Compound	Symmetry	Method	Bulk modulus K [GPa]
Al3La3RhSn2	P-62m	DFT-PBEsol	75